Simulation summary

DFT (r2SCAN) run on K2GeF6 (space group P-3m1), +1.5% uniaxial strain along [0001], other dimensions held finished: mean electron effective mass = 0.68 m_e
DFT (PBEsol) run on GaAl₇N₈ (space group Cm, monoclinic), at 5 GPa finished: mean electron effective mass = 0.30 m_e
DFT (PBEsol) run on Rb₂AgSbCl₆ (space group Fm3̄m, cubic), -2.4% biaxial strain in the (111) plane finished: mean electron effective mass = 0.35 m_e
vdW-DF-cx run on tetragonal BaTiO₃, -0.5% uniaxial strain along [001] finished: mean electron effective mass = 0.58 m_e; vs expt.: BaTiO3 (P4mm): electron mass = 6.5 m_e (n-type)
DFT-LDA run on Rb₂S₃ (space group Cmc2₁, orthorhombic) (remark: doubtful: the differences between the cells may be largely numerical noise or rounding) finished: mean electron effective mass = 0.63 m_e
PBE+D3 run on NaLaSn₂O₆ (space group P4/mmm, tetragonal) finished: mean electron effective mass = 0.18 m_e
DFT (r2SCAN) run on BaAlBO₃F₂ (space group P6̄2c, hexagonal), -1.5% uniaxial strain along [0001] finished: mean electron effective mass = 0.46 m_e
DFT (r2SCAN) run on Ti₂Si₃C₅ (space group P3m1, trigonal), at 4 GPa finished: mean electron effective mass = 0.68 m_e
WC run on YAlO3 (space group R32), +1.2% uniaxial strain along [1-100] finished: mean electron effective mass = 0.47 m_e
DFT (PBEsol) run on cubic K₂SnBr₆ (space group Fm3̄m, cubic), on the lattice of K2SeBr6 finished: mean electron effective mass = 0.25 m_e
TPSS run on La₂O₂Se (space group P3̄m1, trigonal) (remark: doubtful) finished: mean electron effective mass = 0.87 m_e
DFT (PBE) run on InGa2P3 (space group R3), at 1.5 GPa finished: mean electron effective mass = 0.11 m_e